{"formula": "In4C6Te5", "sg": "P3m1", "case": "temperature: 300", "xc": "r2SCAN+rVV10", "four-phonon contribution to the total scattering rate of heat-carrying phonons at 300 K (BTE, r2SCAN) [%]": 3.8, "phonon mean free path at 50% cumulative lattice thermal conductivity at 300 K (BTE, r2SCAN) [nm]": 156.2}
{"formula": "Cd2PI", "sg": "I-42d", "xc": "r²SCAN", "enthalpy of formation [eV atom⁻¹]": -0.4}